DFT results

monoclinic WReO4 (P21); r2SCAN; volume 10.9 Å3/atom
monoclinic ThCCl (C2/m); r2SCAN+rVV10; ΔE vs. competing phases -73 meV atom⁻¹
Li2CoAlO4 (R-3m); r2SCAN; G 109 GPa; modulus of elasticity 266 GPa
orthorhombic RbMn2Zn2As3 (Pmna); r2SCAN+rVV10; magnetic moment per atom 0.00 μB per atom